- LaBi3V4O16 (C222): r2SCAN shifted to the HSE06 gap long-wavelength limit of the optical refractive index n∞ 2.22, high-frequency dielectric constant ε∞ 4.91, index of refraction n for 589 nm light 2.30, long-wavelength birefringence 0.223, birefringence (λ = 589 nm) 0.257, Abbe number Vd 20
- PrNpO2I2 (P4mm), 237Np Mössbauer spectrum: r2SCAN+rVV10 Np isomer shift relative to NpAl2 24 mm/s
- SrB2Se4 (R-3): r2SCAN+rVV10 bulk modulus B 28 GPa
- Ba2HCl3 (Ibam): r2SCAN+rVV10 computed Eg^dir 4.65 eV
- PdCr2O6 (Pnnm): r2SCAN+U mean combined spin moment of each Cr atom and the polarization it induces 2 Bohr magnetons
- Ni2FeO2(BO3) (Pbam): r2SCAN+U shifted to the HSE06 gap long-wavelength limit of the optical refractive index n∞ 2.06, high-frequency dielectric constant ε∞ 4.23, index of refraction n for 589 nm light 2.14, long-wavelength birefringence 0.079, birefringence (λ = 589 nm) 0.117, Abbe number Vd 16
- Tb3YS6 (R-3): r2SCAN+rVV10 conduction-band effective mass 1.60 mₑ
- BaYb2Se4 (Pnma): r2SCAN+rVV10 N(EF) including spin-orbit coupling 1.05 per eV per atom
- Hf2Pd2Ga3 (C2/m): r2SCAN meta-GGA Fermi-level density of states 0.33 per eV per atom
- Pt2Cu2ZnGa2 (C2/m): r2SCAN meta-GGA Fermi-level density of states 0.21 per eV per atom
- SrMgAu2Si2 (P-3m1): r2SCAN meta-GGA absorption cross section per particle volume (C_abs/V) for a small sphere immersed in water, 400 to 700 nm 18 μm²/μm³, absorption cross section per particle volume (C_abs/V) for a small sphere immersed in water, 700 to 1350 nm 8.3 μm²/μm³
- Ca2SiSe4 (P21/m): HSE06 hybrid DFT computed Eg^dir 2.93 eV, computed fundamental gap including spin–orbit effects 2.75 eV
- CaAuGa (Imm2): r2SCAN meta-GGA Vzz(Ga) 1.16 ×10²¹ V/m², η of the EFG at Ga 0.89, Ga quadrupolar coupling magnitude 4.81 MHz, position of the highest-frequency peak in the gallium NQR spectrum 2.71 MHz
- Ba2NiRhSi2 (P-4m2): r2SCAN+rVV10 average Bader volume of Ba 39.4 Å³, average Bader volume of Ni 14.4 Å³, average Bader volume of Rh 20.9 Å³, average Bader volume of Si 23.6 Å³
- ScMg3Pd4 (P4/mmm): r2SCAN meta-GGA elastic modulus c11 178 GPa, elastic modulus c12 58.9 GPa, elastic modulus c13 86.5 GPa, elastic modulus c33 145 GPa, elastic modulus c44 53.5 GPa, elastic modulus c66 11.4 GPa
- IrCu7Zn3 (Cm): r2SCAN meta-GGA computed fundamental gap including spin–orbit effects 0.00 eV